DFT results

tetragonal calcium digermanide (CaGe2) (space group #141) by DFT (r2SCAN) => density 4.48 g/cm³, cohesive energy 3.71 eV/atom, states at Fermi level 0.35 per eV per atom